Computed values

| Compound | Space group | Method | Result |
|---|---|---|---|
| PrCoSi | P4/nmm | r²SCAN | plasma frequency 2.24 eV; square root of the mean-square Fermi velocity 3.50 ×10⁵ m/s; electrical resistivity times electron MFP 37.6 ×10⁻¹⁶ Ω m²; minimum unscreened plasma frequency 1.58 eV; Drude plasma energy (maximum over directions) 2.50 eV; ρλ along the most favorable axis 30.6 ×10⁻¹⁶ Ω m² |
| V2CrSi | No. 40 | r²SCAN | V 3d electron count per atom (filled states) 4.0; centroid of the occupied V 3d PDOS (EF = 0) -1.66 eV; Cr 3d electron count per atom (filled states) 5.3; centroid of the occupied Cr 3d PDOS (EF = 0) -1.67 eV; Si 3p electron count per atom (filled states) 3.1; centroid of the occupied Si 3p PDOS (EF = 0) -3.65 eV |
| TaMoN | No. 129 | HSE | calculated VBM–CBM gap 0.0 eV |
| PrAl3(BO3)4 | C2/c | r²SCAN | electron band mass 1.90 m_0 |
| CsInSb | No. 12 | r²SCAN+rVV10 | average Bader volume of Cs 38.3 Å3; average Bader volume of In 30.1 Å3; average Bader volume of Sb 43.8 Å3 |
| V5Cu4Si4 | No. 87 | r²SCAN | Néel temperature 44 K; T_MFA 70 K; Weiss constant θ 2.3 K; bandwidth of the spin-wave dispersion 123 meV |
| La2AgAuSi2 | No. 187 | r²SCAN | real part of the dielectric constant at a wavelength of 633 nm 2.0; imaginary part of the dielectric function at 633 nm 13 |
| Sc2Pd9Pt | No. 123 | r²SCAN | principal EFG component Vzz at the Sc site -0.19 ×10²¹ V/m²; Sc-site field-gradient asymmetry parameter 0.00; absolute value of the nuclear quadrupole coupling constant of scandium 1.04 MHz; max. NQR freq. (Sc) 0.222 MHz |
| Ca2Au6Ge | No. 164 | r²SCAN | average Bader volume of Ca 13.3 Å3; average Bader volume of Au 23.7 Å3; average Bader volume of Ge 15.6 Å3 |
| Li3CuF7 | No. 8 | r²SCAN | mean atoms-in-molecules (AIM) charge on Li 0.92 e; mean atoms-in-molecules (AIM) charge on Cu 1.81 e; mean atoms-in-molecules (AIM) charge on F -0.65 e |
| KMnTiS3 | No. 2 | r²SCAN | K 3p electron count per atom (filled states) 6.0; mean energy of the filled potassium 3p states measured from the valence band edge -14.48 eV; Mn 3d electron count per atom (filled states) 5.4; mean energy of the filled manganese 3d states measured from the valence band edge -2.98 eV; Ti 3d electron count per atom (filled states) 2.7; mean energy of the filled titanium 3d states measured from the valence band edge -2.60 eV |
| Na3Ag(NO3)4 | No. 155 | r²SCAN | effective mass of conduction electrons within the a–b plane 1.5 m_0; electron effective mass along c 5.2 m_0 |